Simulation summary

TiW6Re3 (P4/mmm), pair: Re W
functional: a learned potential, in random cells that it relaxed and DFT didn't
E$_{ord}$ (MLIP energies, cells relaxed with the MLIP and not DFT): 72 meV atom⁻¹

Li$_3$Nb$_3$MoRu$_4$Ge$_4$ (#160), pair: Mo Nb
functional: a learned potential, in random cells that it relaxed and DFT didn't
E$_{ord}$ (MLIP energies, cells relaxed with the MLIP and not DFT): -2 meV atom⁻¹